* Ag2 Co2 Cu1 (R3m): PBEsol atomic volume 13.3 Å³/atom
* ordered Hf$_{0.5}$ZrTi$_{0.5}$N (Pm): SevenNet-l3i5 (machine-learned potential) E$_f$ -1.27 eV atom⁻¹
* Bi1 In2 Ni1 Pd1 (P3m1), +2.25% (10$\bar{1}$0) biaxial strain: rSCAN electronic density of states near the Fermi level (within about 0.2 eV) 0.462 states/eV per atom
* orthorhombic MnAl$_6$, [001]–[100] shear strain: +2.4%: HSE06 electronic density of states near the Fermi level (within about 0.4 eV) 0.219 states/eV per atom
* Cu1 S2 Sc1 (R$\bar{3}$m): TASK direction-averaged hole mass m$_h$ (harmonic mean) 0.564 mₑ
* VFeIr2 (Pmmm): r²SCAN (remark: doubtful) Poisson's ratio (Voigt–Reuss–Hill average) 0.301, v$_L$ (polycrystal) 5.274 km s⁻¹, transverse elastic wave velocity in the polycrystal 2.812 km s⁻¹, Debye temperature from elastic constants 392.4 K
* CuMo8 (I4/mmm): PBEsol electronic density of states near the Fermi level (within about 0.2 eV) 0.787 states/eV per atom, modulus of rigidity (Hill average) 86.82 GPa, Young's modulus E in the Hill approximation 234.2 GPa, elastic tensor component C$_{11}$ 347.2 GPa, elastic tensor component C$_{12}$ 230.2 GPa, elastic tensor component C$_{13}$ 186.2 GPa
* Mo1 N1 (Pnma): AM05 electronic density of states near the Fermi level (within about 0.2 eV) 0.395 states/eV per atom
* Hf1 Pb1 Rh1 (Pnma): r²SCAN electronic density of states near the Fermi level (within about 0.4 eV) 0.530 states/eV per atom, modulus of rigidity (Hill average) 38.38 GPa, Young's modulus E in the Hill approximation 102.8 GPa, Poisson's ratio (Voigt–Reuss–Hill average) 0.340, v$_L$ (polycrystal) 3.438 km s⁻¹, transverse elastic wave velocity in the polycrystal 1.694 km s⁻¹
* Ga2 Lu1 (P6/mmm): WC (remark: doubtful: it includes the strain energy of another functional's geometry) E$_f$ -0.59 eV atom⁻¹
* Al1 Ge2 O6 Ta1 (R$\bar{3}$), R$\bar{3}$ ordering, 100% unlike pairs: MACE-MPA-0 (machine-learned potential) (remark: doubtful: it includes the strain energy of another functional's geometry) relative energy vs. R3 ordering 0.115 meV per atom
* Br6 Mn1 Ti1 (R$\bar{3}$): TASK net magnetization 0.62 μ_B/atom